Calculations on the reaction O-Ni(C5H5)* + HCOOH → O-Ni(O2CH)* + CpH (co-reactant's ligand exchange; following O-H* + NiCp2 → O-Ni(C5H5)* + CpH; the grafted Ni is bonded to one O of the surface) on alpha-cristobalite SiO₂ (101) surface, single silanol coverage 4.9 /nm² (surface cell area 1.63 nm²) with RPBE//r2SCAN+rVV10 (remark: r2SCAN+rVV10 missed its lab check on barriers; a barrierless path may exist; a higher saddle may lie on the way; a spin crossing wasn't calculated) yield an activation energy with respect to the adsorbed reactant of 0.86 eV, a saddle-point energy relative to the separated reactants of 0.80 eV and a reverse barrier from the adsorbed products of 0.82 eV.